First-principles data

formula & symmetry & case & theory & remark & result \\
\hline
Mo3Co2N & P4132 & - & DFT (r2SCAN) & - & density of states within about 0.4 eV of the Fermi energy 0.819 states/eV per atom; electron spin polarization in an energy window around E_F -46.20 %; largest atomic spin magnetic moment 1.651 μ_B \\
Sc8ZrN6 & R-3 & - & DFT (r2SCAN) & - & formation energy per atom -1.75 eV atom⁻¹ \\
orthorhombic Cr4N & Fdd2, orthorhombic & (010) facet, 6.9 Å thick & DFT (PBEsol) & - & surface energy σ 3.21 J m⁻² \\
CsMnBiCl6 & P312 & (11-20) surface, 6.8 Å film & DFT (PBEsol) & - & largest atomic spin magnetic moment 4.222 μ_B \\
L10 VIr & - & (101) facet, 8.7 Å thick & DFT (PBEsol) & - & work function 4.58 eV \\
tetragonal Ti2Rh & I4/mmm, tetragonal & (110) facet, 8.6 Å thick & r2SCAN+D3(BJ)-ATM & - & work function 4.22 eV \\
tetragonal Nb3Ni2 & I4/mmm, tetragonal & (110) facet, 9.0 Å thick & rev-vdW-DF2 & doubtful: it includes the strain energy of another functional's geometry & surface energy σ 2.32 J m⁻² \\
tetragonal TiNb2Sn & P42/mmc, tetragonal & neutral vacant Sn site (Va_Sn), 32-atom supercell, elemental reference states & MS1 & doubtful: it includes the strain energy of another functional's geometry & E_form 4.60 eV \\
tetragonal TiW2CrN2 & P4mm, tetragonal & - & DFT (PBEsol) & without LO-TO splitting & top zone-centre optical mode 630 cm-1 \\
orthorhombic TaIr & Pmma, orthorhombic & (100) facet, 13.7 Å thick & mBEEF & - & work function 4.47 eV \\
Al2B6N5P3 & P3m1 & - & hybrid DFT (HSE06) & - & formation energy per atom -0.54 eV atom⁻¹ \\
monoclinic Sn3Ge4Se2Te5 & Cm, monoclinic & - & AM05 & doubtful: it includes the strain energy of another functional's geometry & formation energy per atom -0.19 eV atom⁻¹ \\
rhombohedral Ca4Ag2InGa & R-3m, rhombohedral & Si dopant on a Ga site (Si_Ga), substituted fraction x = 1/4 & DFT (r2SCAN) & - & energy of substitution -0.08 eV \\
cubic IrPtGe & F-43m, cubic & Pd dopant on a Pt site (Pd_Pt), substituted fraction x = 1/8 & hybrid DFT (HSE06) & - & density of states within about 0.4 eV of the Fermi energy 0.277 states/eV per atom \\
HfTiSnS6 & - & neutral vacant Ti site (Va_Ti) in a sheet, calculated in a cell of 36 atoms & DFT (PBEsol) & - & ionization potential 6.31 eV \\
triclinic ZrS2IBr & P-1, triclinic & two-dimensional crystal, thickness 1 layer & TM & - & ionization potential 6.14 eV \\